Calculated properties

Q: What does DFT (r2SCAN) give for Hf3ZrN4 (space group Imm2) (+2% uniaxial strain along [010], other dimensions held)?
A: The mean distance to the nearest neighbour is 2.272 Å, the shortest distance from Hf to its first shell of neighbours is 2.265 Å and the longest distance from Hf to its first shell of neighbours is 2.287 Å.

Task: estimate the DFT (PBE) result for antiferroelectric orthorhombic PbHfO3 (uniaxial [010] strain of +1%, laterally clamped).
Answer: mean distance to the nearest neighbour 2.166 Å, shortest distance from Hf to its first shell of neighbours 2.049 Å and longest distance from Hf to its first shell of neighbours 2.193 Å

Task: estimate the DFT (r2SCAN) result for the zirconium titanium silicide ZrTi3Si4 (space group Cmc21) ((100)-plane biaxial strain: +3%, cell clamped out of plane).
Answer: mean distance to the nearest neighbour 2.539 Å, shortest distance from Zr to its first shell of neighbours 2.696 Å and longest distance from Zr to its first shell of neighbours 2.933 Å

Task: estimate the DFT (PBE) result for the Al-Rh compound Al2Rh (space group P4/mmm) (shear strain of +6.75% between the [100] and [001] directions).
Answer: mean distance to the nearest neighbour 2.499 Å, shortest distance from Al to its first shell of neighbours 2.473 Å and longest distance from Al to its first shell of neighbours 3.017 Å

Q: What does DFT (PBE) give for kieserite-type MgH2SeO5 (uniaxial [010] strain of +3%, laterally clamped)?
A: The mean distance to the nearest neighbour is 1.490 Å, the shortest distance from Se to its first shell of neighbours is 1.660 Å and the longest distance from Se to its first shell of neighbours is 1.687 Å.

Task: estimate the DFT (PBEsol) result for a freestanding sheet of manganese bismuth telluride MnBi2Te4 (both in-plane lattice constants changed by -0.8%).
Answer: mean distance to the nearest neighbour 2.944 Å, height between the outermost atoms 10.85 Å, shortest distance from Te to its first shell of neighbours 2.862 Å and longest distance from Te to its first shell of neighbours 3.007 Å

Task: estimate the DFT (PBEsol) result for a freestanding sheet of TiPSe3 (fixed TiPS3 cell).
Answer: mean distance to the nearest neighbour 2.280 Å, height between the outermost atoms 3.518 Å and mean distance from the Se site to its first shell of neighbours 2.208 Å

Q: What does DFT (r2SCAN) give for calcite-type SrCO3 (uniaxial [1-100] strain of +3%, laterally clamped)?
A: The mean distance to the nearest neighbour is 1.544 Å, the shortest distance from C to its first shell of neighbours is 1.295 Å and the longest distance from C to its first shell of neighbours is 1.295 Å.

Task: estimate the DFT (PBE) result for β-SrSi2 (space group I41/amd) (+3% biaxial strain in the (110) plane, other dimensions held).
Answer: mean distance to the nearest neighbour 2.680 Å, shortest distance from Si to its first shell of neighbours 2.379 Å and longest distance from Si to its first shell of neighbours 2.556 Å

Task: estimate the DFT (PBE) result for the tungsten titanium vanadium oxide WTi2VO8 (space group Pmmm) (fixed WNb2VO8 cell).
Answer: mean distance to the nearest neighbour 1.990 Å and mean distance from the Ti site to its 6 nearest neighbours 2.030 Å

Q: What does DFT (PBE) give for GeSiO4 (space group Cc) (+1.6% biaxial strain in the (001) plane, other dimensions held) (remark: doubtful)?
A: The mean distance to the nearest neighbour is 1.664 Å, the shortest distance from O to its first shell of neighbours is 1.637 Å and the longest distance from O to its first shell of neighbours is 1.773 Å.

Q: What does DFT (PBE) give for the Sr-Zn-Bi compound Sr2ZnBi2 (space group Ibam) (fixed Ba2ZnBi2 cell)?
A: The mean distance to the nearest neighbour is 3.116 Å and the mean distance from the Sr site to its 8 nearest neighbours is 3.602 Å.